DFT results

the reaction cyclo[C(CH2CH3)CH2CHCHCHCH]* → PhEt* + H* on Mo(110) (PhEt: ethylbenzene) was studied in RPBE//rev-vdW-DF2, where its energy barrier for the surface reaction from the adsorbed initial state equals 0.09 eV.
the reaction cyclo[C(CH2CH3)CH(O)CHCHCHCH]* → cyclo[C(CH2CH2)CH(O)CHCHCHCH]* + H* on Ru(10-11) was studied in rev-vdW-DF2 (remark: this method missed its lab check), where its energy barrier for the surface reaction from the adsorbed initial state equals 0.57 eV.